Formula, Space group, Case, Functional, Outward displacement of the outermost In atoms relative to the slab centre [angstrom]
IrIn2, Fddd, "(010) facet, In termination above Ir2In2", DFT (r2SCAN), 0.07